Calculated properties

HfCu2Al [P63/mmc], (10-10) surface, 3.6 Å film by r²SCAN => workfunction 3.7 eV
Ta2Te3, neutral Ta vacancy (11-fold site) in a sheet, 30-atom cell by LDA (remark: doubtful) => workfunction 4.9 eV
ZnSr2PAs, (100) slab, about 14 Å thick, orientation given in the ordered crystal's axes, with bismuth in place of the outermost phosphorus by HSE06 (remark: doubtful: this k-mesh is coarse for a metal) => workfunction 3.2 eV
AlMgB4 [P6/mmm], (11-20) face, film 9.1 angstroms in thickness by r²SCAN => workfunction 4.6 eV
Cu2NiCo [P3m1], (11-20) face, film 7.4 angstroms in thickness by r²SCAN => workfunction 4.3 eV
In6TiSc5 [Immm], (001) face, film 6.6 angstroms in thickness by r²SCAN => workfunction 3.8 eV
IrMn2, (010) slab, ~7 Å thick by PBEsol (remark: not the ground state; doubtful) => workfunction 4.6 eV
AlAg2Y3 [P-3m1], (10-10) face, film 8.7 angstroms in thickness by TM => workfunction 3.1 eV
NbMoVS6, Vac_S^{0} center (next to 2 Mo and 1 V) in a sheet, 27-atom supercell by r²SCAN => workfunction 5.9 eV
FePtO2, (11-20) slab, film thickness ~8 Å, plane indexed on the ordered lattice by HSE03 (remark: doubtful: this k-mesh is coarse for a metal) => workfunction 4.3 eV
Ru4NbY3 [P4/mmm], (110) face, film 11.6 angstroms in thickness by vdW-DF-cx => workfunction 3.3 eV
AlCu2, (001) slab, ~11 Å thick by HISS => workfunction 4.4 eV
BaPd2SnSb [P4/nmm], (100) surface, 9.3 Å film by HISS => workfunction 4.0 eV
W5V3 [P4/mmm], (110) face, film 4.4 angstroms in thickness by PBEsol => workfunction 4.8 eV
CoRu2 [P-3m1], (0001) face, film 12.6 angstroms in thickness by PBEsol => workfunction 5.4 eV
Al2Au2Zr [P4/nmm], (100) face, film 4.1 angstroms in thickness by LDA => workfunction 4.2 eV
RuIr5Ga4 [P4/mmm], (110) surface, 8.0 Å film by PBEsol => workfunction 5.0 eV
SnRhY2 [P21/m], (010) face, film 3.9 angstroms in thickness by HSE06 => workfunction 3.6 eV
PdMgF6 [R-3], (10-10) face, film 5.8 angstroms in thickness by r²SCAN => workfunction 9.7 eV
AlCuNb [I4mm], (110) face, film 12.2 angstroms in thickness by r²SCAN+SOC => workfunction 4.2 eV
MgScPtAu [F-43m], (110) surface, 11.5 Å film by r²SCAN => workfunction 3.9 eV
Th2Ge, (101) slab, approx. thickness 12 Å, Ga instead of the outermost Ge by r²SCAN => workfunction 3.0 eV
CoAg2Ba2O2Se2 [I4/mmm], (100) face, film 6.0 angstroms in thickness by PBEsol => workfunction 3.6 eV
ZnSr2Ba2, (001) slab, film thickness ~13 Å, plane indexed on the ordered lattice by PBEsol+U+SOC => workfunction 2.6 eV